DFT results

Q: What does DFT (LDA) give for the 8-formula-unit SrTiO$_{3}$ perovskite supercell with 1 Ba substituted for Sr and 1 Hf for Ti (one quasi-random cell, stress-free, space group R3, pseudocubic axes a ≤ b ≤ c, single domain at 0 K and fixed strain) (remark: the same calculation in r2SCAN+rVV10 missed its lab check; the cell is polar, so this may be a frozen ferroelectric's response; omits the quantum motion that keeps real SrTiO3 non-polar)?
A: The average total (electronic + ionic) dielectric constant is 116, the static dielectric constant ε$_{0}$ in the a direction is 116, the static dielectric constant along b is 116 and the c-axis static dielectric constant is 116.

Q: What does r2SCAN+rVV10 give for Hf$_{0.5}$Zr$_{0.5}$O$_{2}$ in the polar orthorhombic Pca2_1 structure with Se substituted on 6.25% of the anion sites (fully relaxed, single Hf$_{16}$Zr$_{16}$O$_{60}$Se$_{4}$ SQS)?
A: The average clamped static dielectric constant is 27.7, the long-axis (a) static dielectric constant, strain-clamped is 23.3, the ε$_{22}$(0), electronic plus ionic, at fixed strain is 26.0 and the static k value along the polar c axis at fixed strain is 33.7.

Task: estimate the r2SCAN+rVV10 result for Hf$_{0.5}$Zr$_{0.5}$O$_{2}$:Al,H (P21/c monoclinic) with 6.25% cation-site Al and 3.12% anion-site H (fully relaxed, single Hf$_{15}$Zr$_{15}$Al$_{2}$O$_{62}$H$_{2}$ SQS).
Answer: average clamped static dielectric constant 17.9, lowest principal clamped static permittivity ε^S 15.0, middle principal static relative permittivity at fixed strain 18.5 and maximum principal static dielectric constant, strain-clamped 20.3

Q: What does DFT (LDA) give for perovskite-type BaZrO$_{3}$ co-doped on the Zr sublattice with 1 Y and 1 Ta per 8 formula units (lowest-energy configuration found, zero stress, SG P4/m, pseudocubic a ≤ b ≤ c, single-domain, 0 K, strain held fixed) (remark: the same calculation in r2SCAN+rVV10 missed its lab check)?
A: The average total (electronic + ionic) dielectric constant is 55.4, the static dielectric constant ε$_{0}$ in the a direction is 60.9, the static dielectric constant along b is 60.9 and the c-axis static dielectric constant is 44.4.

Task: estimate the r2SCAN+rVV10 with PBEsol's Born charges and ε∞ result for BaZrO$_{3}$ perovskite with 1 Ca on Zr sites and 1 oxygen vacancy per 8 f.u. (minimum-energy configuration among those sampled, fully optimized, Pm symmetry, a ≤ b ≤ c in pseudocubic notation, monodomain, clamped-cell response at 0 K) (remark: this method missed its lab check; the cell is polar, so this may be a frozen ferroelectric's response).
Answer: average total (electronic + ionic) dielectric constant 41.8, static dielectric constant ε$_{0}$ in the a direction 44.3, static dielectric constant along b 40.1 and c-axis static dielectric constant 41.0

Task: estimate the DFT-r2SCAN result for La,V-codoped polar orthorhombic ZrO$_{2}$ (Pca2₁) with 3.12% La and 3.12% V on the cation sites (fully relaxed, single Zr$_{30}$LaVO$_{64}$ SQS).
Answer: average clamped static dielectric constant 29.2, long-axis (a) static dielectric constant, strain-clamped 22.9, ε$_{22}$(0), electronic plus ionic, at fixed strain 32.5 and static k value along the polar c axis at fixed strain 32.1

Q: What does DFT (LDA) give for polar orthorhombic (Pca21) Hf0.5Zr0.5O2 with Zn on 3.12% of the cation sites and W on 3.12% of the cation sites (stress-free, one quasi-random Hf15Zr15ZnWO64 cell)?
A: The average clamped static dielectric constant is 23.7, the long-axis (a) static dielectric constant, strain-clamped is 21.0, the ε$_{22}$(0), electronic plus ionic, at fixed strain is 26.0 and the static k value along the polar c axis at fixed strain is 24.1.

Task: estimate the DFT-PBEsol result for ZrO$_{2}$ in the tetragonal P42/nmc structure with Eu replacing 12.5% of the cations, charge-balanced by vacancies on 3.12% of the O sites (fully relaxed, single Zr$_{28}$Eu$_{4}$O$_{62}$ SQS) (remark: the same calculation in r2SCAN+rVV10 missed its lab check; the tetragonal cell is distorted, and is tetragonal only on average; the cell is held, and may deform if free).
Answer: average clamped static dielectric constant 37.5, lowest principal clamped static permittivity ε^S 31.5, middle principal static relative permittivity at fixed strain 35.8 and maximum principal static dielectric constant, strain-clamped 45.3

Q: What does DFT-PBEsol give for tetragonal (P42/nmc) HfO2 with Y on 6.25% of the cation sites and W on 3.12% of the cation sites (stress-free, one quasi-random Hf29Y2WO64 cell) (remark: the same calculation in r2SCAN+rVV10 missed its lab check; the tetragonal cell is distorted, and is tetragonal only on average; functionals disagree widely; the atoms moved further after the cell was relaxed, which leaves some stress)?
A: The average clamped static dielectric constant is 32.4, the lowest principal clamped static permittivity ε^S is 25.3, the middle principal static relative permittivity at fixed strain is 35.1 and the maximum principal static dielectric constant, strain-clamped is 36.7.

Task: estimate the DFT-HSE06 result for (Sr, Nb) co-doped monoclinic ZrO$_{2}$ (P21/c) with 6.25% Sr and 12.5% Nb on the cation sites (fully relaxed, single Zr$_{26}$Nb$_{4}$Sr$_{2}$O$_{64}$ SQS).
Answer: average clamped static dielectric constant 21.7, lowest principal clamped static permittivity ε^S 17.3, middle principal static relative permittivity at fixed strain 23.0 and maximum principal static dielectric constant, strain-clamped 24.7

Task: estimate the DFT-HSE06 result for Ca,W-codoped polar orthorhombic ZrO$_{2}$ (Pca2₁) with 3.12% Ca and 3.12% W on the cation sites (fully relaxed, single Zr$_{30}$CaWO$_{64}$ SQS).
Answer: average clamped static dielectric constant 26.0, long-axis (a) static dielectric constant, strain-clamped 21.5, ε$_{22}$(0), electronic plus ionic, at fixed strain 28.0 and static k value along the polar c axis at fixed strain 28.6

Task: estimate the DFT (LDA) result for perovskite-type SrHfO$_{3}$ co-doped on the Hf sublattice with 1 In and 1 Nb per 8 formula units (lowest-energy configuration found, zero stress, SG P$\bar{1}$, pseudocubic a ≤ b ≤ c, single-domain, 0 K, strain held fixed) (remark: the same calculation in r2SCAN+rVV10 missed its lab check).
Answer: average total (electronic + ionic) dielectric constant 31.2, static dielectric constant ε$_{0}$ in the a direction 34.5, static dielectric constant along b 32.2 and c-axis static dielectric constant 26.7